Ba2LaVO6 in Cmc2_1, orthorhombic, no spin by r²SCAN -> theoretical lowest direct bandgap 3.20 eV
Rb2HgTe2 in Ibam, orthorhombic by HSE -> theoretical lowest direct bandgap 2.19 eV
ErOF in R-3m by HSE (remark: 4f levels left out) -> theoretical lowest direct bandgap 6.91 eV
AgNiF3 in R-3c, rhombohedral by r2SCAN+U -> theoretical lowest direct bandgap 2.73 eV
KBaMg3P3 in P4/nmm, tetragonal by LAK -> theoretical lowest direct bandgap 1.73 eV
Tl2Cu2HfSe4 in P4_2/mcm, tetragonal by HSE -> theoretical lowest direct bandgap 1.96 eV
β-ZrNI by HSE -> theoretical lowest direct bandgap 2.73 eV
KHgF3 in R3c, rhombohedral by HSE -> theoretical lowest direct bandgap 2.82 eV
Cs2LiLuSb2 in P-4m2, tetragonal by HSE -> theoretical lowest direct bandgap 2.04 eV
LiSnN in R3m, rhombohedral by HSE -> theoretical lowest direct bandgap 2.23 eV
Sc2Sn3I8Br4 in P-1, triclinic by HSE -> theoretical lowest direct bandgap 2.58 eV
KNaZnGe in Pmmn by HSE -> theoretical lowest direct bandgap 0.41 eV
Fe2F5 in C2/c, monoclinic by r2SCAN+U -> theoretical lowest direct bandgap 1.50 eV
FeAs2 in Pnnm by r²SCAN -> theoretical lowest direct bandgap 0.68 eV
LiLu3O5 in P-1 by HSE -> theoretical lowest direct bandgap 5.86 eV, density 8.65 g/cm3, energy above the lowest-energy combination of other phases 59 meV atom⁻¹
HgSbI in Imma, orthorhombic by HSE -> theoretical lowest direct bandgap 0.21 eV